Simulation summary

polar orthorhombic HfO2 in Pca21, substitutional carbon on the oxygen site, O site in a shell of 4 Hf, mean radius 2.18 Å, charge states +2 and +1 with net moments of 0 μB and 1 μB respectively, the +1 state being metastable / HISS (remark: it has rearranged away from the named sites; such values missed their lab check) / free-to-bound emission linewidth at 0 K (hole capture in charge state +1): 0.52 eV
4H-SiC, substitutional phosphorus on the carbon site next to substitutional phosphorus on the silicon site, hk configuration, C(h) and Si(k) sites, total magnetic moment 1 μ_B for q = +1 and 0 μ_B for q = 0 / HISS (remark: one charge is never the lowest (negative U); such values missed their lab check) / free-to-bound emission linewidth at 0 K (hole capture in charge state 0): 0.56 eV
AlN, substitutional tantalum on the aluminum site, spin state with total moment 0 μB for defect charge +2 and 1 μB for defect charge +1 / DD-r²SCAN (remark: such values missed their lab check) / emission FWHM at 0 K for electron capture in charge state +2: 0.50 eV / free-to-bound emission linewidth at 0 K (hole capture in charge state +1): 0.52 eV
Si, substitutional gold next to interstitial chromium, spin state with total moment 3 μB for defect charge 0 and 4 μB for defect charge -1 / HSE06 (remark: such values missed their lab check) / free-to-bound emission linewidth at 0 K (hole capture in charge state -1): 0.10 eV